Calculated properties

HISS gives an O vacancy with added H and OH near the interface of GeO2 on Ge(001) (at a depth of 0.4 Å in amorphous GeO<sub>2</sub> from interface 1) (remark: one site in one model; a lower structure may be missing; not checked against measurements) a binding energy (positive if bound) relative to a free H atom and a free OH radical (charge +2 before and after) of 6.50 eV, a binding energy (positive if bound) relative to a free H atom and a free OH radical (charge +1 before and after) of 5.23 eV, a binding energy (positive if bound) relative to a free H atom and a free OH radical (charge 0 before and after) of 6.07 eV, a binding energy (positive if bound) relative to a free H atom and a free OH radical (Fermi level at the VBM of Ge) of 6.22 eV, a binding energy (positive if bound) relative to a free H atom and a free OH radical (Fermi level at mid-gap of Ge) of 6.07 eV and a binding energy (positive if bound) relative to a free H atom and a free OH radical (Fermi level at the CBM of Ge) of 6.07 eV.

r2SCAN predicts that an O vacancy with added H and OH near the interface of SiO2 on the polar faces of 4H-SiC (depth 0.7 Å in a-SiO<sub>2</sub> from interface 2, on C-face 4H-SiC (000-1)) (remark: one site in one model; a lower structure may be missing; its depth differs with its charge; not checked against measurements) has a binding energy (positive if bound) relative to a free H atom and a free OH radical (charge 0 before and after) of 8.29 eV, a binding energy (positive if bound) relative to a free H atom and a free OH radical (Fermi level at the VBM of 4H-SiC) of 8.29 eV, a binding energy (positive if bound) relative to a free H atom and a free OH radical (Fermi level at mid-gap of 4H-SiC) of 8.29 eV and a binding energy (positive if bound) relative to a free H atom and a free OH radical (Fermi level at the CBM of 4H-SiC) of 8.29 eV.

HSE06 gives a regular Si-Si bond with added H and OH near the interface of SiO2 on Si0.5Ge0.5(001) strained to Si (z = 1.6 Å into Si<sub>0.5</sub>Ge<sub>0.5</sub>, with z = 0 at interface 1) (remark: one site in one model; a lower structure may be missing; its depth differs with its charge; not checked against measurements) a binding energy (positive if bound) relative to a free H atom and a free OH radical (charge 0 before and after) of 5.32 eV, a binding energy (positive if bound) relative to a free H atom and a free OH radical (Fermi level at the VBM of Si0.5Ge0.5) of 5.32 eV, a binding energy (positive if bound) relative to a free H atom and a free OH radical (Fermi level at mid-gap of Si0.5Ge0.5) of 5.32 eV and a binding energy (positive if bound) relative to a free H atom and a free OH radical (Fermi level at the CBM of Si0.5Ge0.5) of 5.32 eV.